amorphous SiO2 with 4.1 F per nm², (cyclopentadienyl)tris(dimethylamido)hafnium adsorbed, 1.45 nm² cell by rev-vdW-DF2//r2SCAN+rVV10 (remark: not checked against measurements; one patch of a glass that a learned potential made; the slab has a lower form) => non-dissociative adsorption energy (negative if bound) -0.68 eV
bare W(110), bis(cyclopentadienyl)dihydridomolybdenum adsorbed on a full inhibitor layer of bis(dimethylamino)dimethylsilane (bound by SiMe2(NMe2)2 → SiC4H12N* + C2H6N*; 1.3 per nm²), less one molecule per cell,, 1.48 nm² cell by r2SCAN+rVV10 (remark: not checked against measurements) => non-dissociative adsorption energy (negative if bound) -4.67 eV
bare ruthenium(0001), trimethylaluminium adsorbed on a full inhibitor layer of acetic acid (bound by AcOH → C2H3O2* + ½ H2; 7.6 per nm²), less one molecule per cell,, in-plane cell area 1.57 nm² by r2SCAN+rVV10 (remark: not checked against measurements; the inhibitors move aside, over an unknown barrier) => non-dissociative adsorption energy (negative if bound) -0.69 eV
amorphous Si3N4 with 4.3 NH2 and 4.3 NH per nm², dichlorobis(cyclopentadienyl)hafnium adsorbed on a full inhibitor layer of acetic acid (bound by AcOH + NH2* → C2H3O2* + NH3; 4.3 per nm²), less one molecule per cell,, 1.16 nm² cell by rev-vdW-DF2//r2SCAN+rVV10 (remark: not checked against measurements; one patch of a glass that a learned potential made; the slab has a lower form) => non-dissociative adsorption energy (negative if bound) -0.93 eV
pristine (100) surface of TiN, tricarbonyl(trimethylenemethane)ruthenium adsorbed on a full inhibitor layer of acetic acid (bound by AcOH → C2H3O2* + ½ H2; 5.6 per nm²), less one molecule per cell,, in-plane cell area 1.78 nm² by rev-vdW-DF2//r2SCAN+rVV10 (remark: not checked against measurements) => non-dissociative adsorption energy (negative if bound) -0.79 eV
bare molybdenum(110), triethylaluminium adsorbed on a full inhibitor layer of (dimethylamino)trimethylsilane (bound by SiMe3(NMe2) → SiC5H14N* + ½ H2; 2.0 per nm²), less one molecule per cell,, in-plane cell area 1.54 nm² by rev-vdW-DF2//r2SCAN+rVV10 (remark: not checked against measurements) => non-dissociative adsorption energy (negative if bound) -2.25 eV
a-Al₂O₃ (7.2 OH/nm²), MoO2Cl2 adsorbed on a full inhibitor layer of chlorotrimethylsilane (bound by SiMe3Cl + H* → SiC3H9* + HCl; 2.7 per nm²), in-plane cell area 1.11 nm² by rev-vdW-DF2//r2SCAN+rVV10 (remark: not checked against measurements; one patch of a glass that a learned potential made; the slab has a lower form) => non-dissociative adsorption energy (negative if bound) -0.46 eV
amorphous TiO2 with 4.1 OH per nm², trichloro(cyclopentadienyl)hafnium adsorbed, 1.46 nm² cell by ωB97M-V//r2SCAN+rVV10 (remark: not checked against measurements; one patch of a glass that a learned potential made) => non-dissociative adsorption energy (negative if bound) -1.93 eV